B2Ga2O7Sr (space group Cmcm, #63)
functional: PBEsol, quasi-harmonic to first order
mean linear thermal expansivity at room temperature calculated with the PBEsol functional: 8.0 ppm/°C
PBEsol mean coefficient of linear thermal expansion (CLTE) between 300 and 1000 K: 9.3 ppm/°C
mode-averaged Grüneisen parameter at room temperature calculated with the PBEsol functional: 0.84

Ag2Cl4Zn (space group Fd-3m, #227)
functional: PBEsol, quasi-harmonic to first order
mean linear thermal expansivity at room temperature calculated with the PBEsol functional: 13.6 ppm/°C
PBEsol mean coefficient of linear thermal expansion (CLTE) between 300 and 1000 K: 14.3 ppm/°C
mode-averaged Grüneisen parameter at room temperature calculated with the PBEsol functional: 1.12